DFT results

breakdown of SiClCH3 already adsorbed on Co/Si-terminated CoSi(100) into CH3* and SiCl* by r2SCAN+rVV10//rev-vdW-DF2 (remark: the same calculation in rev-vdW-DF2 missed its lab check; the slab's lower magnetic state isn't used) -> transition-state energy relative to the adsorbed reactant 1.06 eV
CO(ads) → C(ads) + O(ads) on Ir(111) covered with 3.9 C atoms nm⁻², surface cell area 1.03 nm² by RPBE//rev-vdW-DF2 (remark: the barrier may be too high, as the path starts above the reactants' lowest state; the search may have missed a lower arrangement of the layer) -> transition-state energy relative to the adsorbed reactant 4.18 eV, ETS − E(separately adsorbed products) 1.50 eV, transition-state energy referenced to the vapour-phase reactant 2.58 eV, coverage-induced shift of the transition-state energy from its clean-surface value, both relative to the gas phase 0.89 eV